Simulation summary

RPBE + Boltzmann transport predicts that MgAlSi (Pnma, orthorhombic) (remark: the same calculation in r2SCAN missed its lab check) has a phonon-limited electrical resistivity along a at 673 K of 76.7 μΩ-cm, a phonon-limited electrical resistivity along b at 673 K of 20.9 μΩ-cm, a c-axis phonon-limited resistivity at 673 K of 27.1 μΩ-cm and an orientationally averaged phonon-limited resistivity at 673 K of 30.7 μΩ-cm. r2SCAN + SOC predicts that potarite (PdHg) (P4/mmm, tetragonal) (structure optimized with r2SCAN) has an average Fermi velocity of 11.1 ×10⁵ m/s.